Computed values

rhombohedral BiY2FeO6 (R3)
functional: MACE-MPA-0 (machine-learned potential)
remark: not the ground state
second-order elastic constant C44: 48.52 GPa
ν (Hill average): 0.350
aggregate compressional wave velocity V_P: 5.596 km s⁻¹
aggregate shear-wave velocity V_S: 2.687 km s⁻¹
elastic-constant Debye temperature T_D: 370.0 K

rhombohedral In3Ga2P2Bi3 (R3m)
functional: PET-OMat-S (machine-learned potential)
second-order elastic constant C44: 14.79 GPa
ν (Hill average): 0.331
aggregate compressional wave velocity V_P: 3.056 km s⁻¹
aggregate shear-wave velocity V_S: 1.537 km s⁻¹
elastic-constant Debye temperature T_D: 161.6 K